* MgZnTe2 (space group P3m1): PBE+D3 ΔEf -0.56 eV/atom
* Cs2Pb2I3ClBr2 (space group Fmmm, orthorhombic): PBE+D3 ΔEf -1.49 eV/atom